DFT results

HFeSe2 (space group Pnnm), +1.6% biaxial strain in the (001) plane by PBEsol → V/N 13.9 Å3/atom
ZrTaSe3Te (space group P3m1) by MS2 → density of states within about 0.2 eV of the Fermi energy 0.597 states/eV per atom
Mo3TaSe8 (space group P-6m2), ε_biax = +0.8% in the (0001) plane by GFN1-xTB (tight binding) → V/N 20.1 Å3/atom
gallium monoarsenide (space group P6_3mc), with the lattice vectors of InAs by LDA (remark: doubtful) → arithmetic mean of the Voigt and Reuss shear moduli 30.66 GPa, polycrystalline Young's modulus (Hill) 62.24 GPa, elastic stiffness constant C11 64.23 GPa, elastic stiffness constant C12 3.50 GPa, elastic stiffness constant C13 -3.72 GPa, elastic stiffness constant C33 71.93 GPa [experiment: unstrained GaAs (F-43m): shear modulus 46.6 GPa, Young's modulus 116 GPa]
GeTaVS6, sheet, +1.5% uniaxial strain in its plane, at right angles to a shortest lattice vector by LDA → ΔE vs. the undeformed cell 1.695 meV per atom, in-plane uniaxial stress (+ tensile, − compressive) 1.075 N/m
Na3OI (space group Pm-3m), -2.4% biaxial strain in the (001) plane by WC → calculated direct band gap 2.060 eV
ZrErC4 (space group Pmmm) by PET-OMat-S (machine-learned potential) → V/N 10.4 Å3/atom
AsSbSeTe2 (space group R3m) by optB88-vdW → V/N 29.7 Å3/atom